Simulation summary

TaWAl6 [P4/mmm] by GGA-PBEsol → ΔEf -0.22 eV atom⁻¹
Mg2HgIn2Pb [Pm] by MACE-MPA-0 (machine-learned potential) → K0 35 GPa
RhIrO4 [Cmmm], [100], [001] shear strain component = +3.38% by r²SCAN → average DOS within approximately ±0.2 eV of the Fermi level 0.516 states/eV per atom, E_strained − E_unstrained 4.676 meV atom⁻¹, tangential stress 4.180 GPa
Co2Cu2Al [Imm2] by WC → net magnetic moment μ 0.51 Bohr magnetons per atom
ordered Cd0.25Mg0.75F2 [C2/m] by GLLB-SC → electron effective mass 0.74 m0
In2Ge2O5 [P-3m1] by rVV10 (remark: without LO-TO splitting) → highest Γ-point phonon frequency 463 cm⁻¹
ordered In0.5Ga0.5S0.375Se0.625 [P3m1] by PBE+D3(BJ) → volume 25.7 Å³/atom
Ge2BiSbTe5 [Cm], (010) in-plane biaxial strain of +3% by GGA-PBE (remark: doubtful: the gap is so narrow that the bands may be inverted) → electron effective mass 0.11 m0